SrAl₂S₄ (I422, No. 97), -0.8% (110) biaxial strain by DFT (r2SCAN) (remark: without LO-TO splitting) -> top zone-centre optical mode 524 1/cm
Sn₂Se₅ (C2/m, No. 12) by DFT (r2SCAN) -> E_form -0.14 eV atom⁻¹
ScCu₄In (F-43m, No. 216) by DFT (r2SCAN) -> E_form -0.30 eV atom⁻¹
W₃Ta₈Mo (Immm, No. 71) by EAM (force field) -> bulk modulus K 222 GPa
NiAs-type BaO (P63/mmc), -2% biaxial strain in the (10-10) plane by hybrid DFT (HSE06) -> theoretical direct band gap 3.734 eV; vs observed: unstrained BaO (NaCl type, Fm-3m): smallest direct gap 3.98 eV (single crystal, 2 K, direct gap at X point)
SnSi₄C (Imm2, No. 44), 4 GPa by DFT-LDA -> cell volume per atom 17.4 A^3/atom
Sc₃CoAl₃Si₂ (P-62m, No. 189) by hybrid DFT (HSE06) -> Θ_D (elastic) 648.7 K
CdZn3S2Se2 (P3m1) by PET-OMAD-S (machine-learned potential) -> E_form -0.69 eV atom⁻¹